ωB97M-V//ωB97X-D3(BJ) gives the gas-phase dissociation InCl2(NiPr2)⁺ → InCl(NiPr2) + Cl⁺ (remark: not checked against measurements) a 0 K dissociation energy of 9.26 eV.

ωB97M-V//ωB97X-D3(BJ) gives the gas-phase dissociation ZrMeCl⁻ → ZrMe⁻ + Cl (remark: not checked against measurements) a 0 K dissociation energy of 5.64 eV.

ωB97M-V//ωB97X-D3(BJ) gives the gas-phase dissociation ZnCl2(NCMe)⁺ → ZnCl2 + MeCN⁺ (NCMe: acetonitrile) (remark: not checked against measurements) a 0 K dissociation energy of 2.89 eV.

ωB97M-V//ωB97X-D3(BJ) gives the gas-phase dissociation InMe2Et⁺ → InMeEt + CH3⁺ (remark: not checked against measurements) a 0 K dissociation energy of 4.85 eV.

ωB97M-V//ωB97X-D3(BJ) predicts that the gas-phase dissociation SbO(OH)2⁺ (rearranged) → Sb(OH)2⁺ + O (remark: not checked against measurements) has a 0 K dissociation energy of 1.46 eV.

ωB97M-V//ωB97X-D3(BJ) predicts that the gas-phase dissociation Si(NMe2)2(OH)⁻ → Si(NMe2)(OH) + NMe2⁻ (remark: not checked against measurements) has a 0 K dissociation energy of 2.45 eV.

ωB97M-V//ωB97X-D3(BJ) predicts that the gas-phase dissociation C5F12⁻ (much stretched) → n-C4F9 + CF3⁻ (parent molecule: perfluoropentane) (remark: not checked against measurements) has a 0 K dissociation energy of 2.27 eV.

ωB97M-V//ωB97X-D3(BJ) predicts that the Cu⁺ + C2H4 dissociation channel of gaseous Cu(C2H4)⁺ (remark: not checked against measurements) has a 0 K dissociation energy of 2.11 eV.

ωB97M-V//ωB97X-D3(BJ) gives the gas-phase dissociation GaEtCl⁺ → GaEt⁺ + Cl (remark: not checked against measurements) a 0 K dissociation energy of 3.52 eV.

ωB97M-V//ωB97X-D3(BJ) gives SiHI⁻ formation by gas-phase elimination of atomic Cl from SiHClI⁻ (remark: not checked against measurements) a 0 K dissociation energy of 4.51 eV.

ωB97M-V//ωB97X-D3(BJ) gives WF4(OH)⁻ formation by gas-phase elimination of atomic F from WF5(OH)⁻ (remark: not checked against measurements; a ground state's spin is unsure) a 0 K dissociation energy of 5.58 eV.

ωB97M-V//ωB97X-D3(BJ) gives the gas-phase dissociation GeCl3(OSiH3)⁻ → GeCl2(OSiH3)⁻ + Cl (remark: not checked against measurements) a 0 K dissociation energy of 1.89 eV.

ωB97M-V//ωB97X-D3(BJ) predicts that the gas-phase dissociation RhH(PF3)3⁻ → RhH(PF3)2⁻ + PF3 (remark: not checked against measurements) has a 0 K dissociation energy of 1.90 eV.

ωB97M-V//ωB97X-D3(BJ) predicts that the gas-phase dissociation In(OEt)⁺ → In⁺ + OEt (remark: not checked against measurements; a structure keeps a stray imaginary mode) has a 0 K dissociation energy of 0.91 eV.

ωB97M-V//ωB97X-D3(BJ) gives the gas-phase dissociation FeOF2⁺ → FeOF⁺ + F (remark: not checked against measurements; a ground state's spin is unsure; spin-contaminated) a 0 K dissociation energy of 2.53 eV.

ωB97M-V//ωB97X-D3(BJ) predicts that the gas-phase dissociation C2F5CH=CH2⁺ → C2F5 + C2H3⁺ (parent molecule: 3,3,4,4,4-pentafluoro-1-butene) (remark: not checked against measurements) has a 0 K dissociation energy of 2.20 eV.

ωB97M-V//ωB97X-D3(BJ) predicts that the gas-phase dissociation InMe2(NH2)⁻ → InMe(NH2)⁻ + CH3 (remark: not checked against measurements; a structure keeps a stray imaginary mode) has a 0 K dissociation energy of 1.47 eV.

ωB97M-V//ωB97X-D3(BJ) predicts that the gas-phase dissociation GeF2(NH2)⁺ → GeF(NH2) + F⁺ (remark: not checked against measurements) has a 0 K dissociation energy of 11.99 eV.

ωB97M-V//ωB97X-D3(BJ) predicts that I atom loss from the rearranged gas-phase ReI5⁺ ion to give ReI4⁺ (remark: not checked against measurements; a ground state's spin is unsure) has a 0 K dissociation energy of 0.52 eV.

ωB97M-V//ωB97X-D3(BJ) predicts that the gas-phase dissociation SiF2(NH3)⁺ → SiF2 + NH3⁺ (remark: not checked against measurements) has a 0 K dissociation energy of 2.61 eV.

ωB97M-V//ωB97X-D3(BJ) gives the gas-phase dissociation SiHMe(OEt)2⁺ → SiHMe(OEt) + OEt⁺ (rearranged) (remark: not checked against measurements) a 0 K dissociation energy of 1.97 eV.

ωB97M-V//ωB97X-D3(BJ) predicts that the gas-phase dissociation WCl5(OiPr)⁺ → WCl5⁺ + OiPr (remark: not checked against measurements; the ion is at best metastable) has a 0 K dissociation energy of 2.00 eV.

ωB97M-V//ωB97X-D3(BJ) predicts that the gas-phase dissociation GaCl(NEt2)⁺ → GaCl + NEt2⁺ (rearranged) (remark: not checked against measurements; the ion is at best metastable) has a 0 K dissociation energy of -0.87 eV.

ωB97M-V//ωB97X-D3(BJ) gives InF⁻ formation by gas-phase elimination of atomic O from InOF⁻ (remark: not checked against measurements) a 0 K dissociation energy of 3.75 eV.